Computed values

* Ag3GaSr in I4mm, neutral Ga vacancy defect (VGa), simulation box of 25 atoms: HISS DOS within ~0.4 eV of EF 0.309 states/eV per atom
* Au3In2NiPd3 in Cm: r²SCAN DOS within ~0.4 eV of EF 0.454 states/eV per atom, mixing energy relative to Pd4Au3In2 and Ni4Au3In2 in the C2/m structure 14.65 meV per atom
* Ta2MoSi2C5 in P3m1, neutral C-on-Mo antisite, 40-atom cell: MGGAC DOS within ~0.4 eV of EF 0.344 states/eV per atom
* EuP2Ru2 in I4/mmm, Cu-on-Ru substitution (CuRu), sublattice concentration 1/10: HSE06 DOS within ~0.4 eV of EF 0.343 states/eV per atom, spin polarisation in the vicinity of the Fermi level 8.83 %, total spin magnetic moment of the cell 36.2 μ_B, maximum site-projected spin moment 6.910 μ_B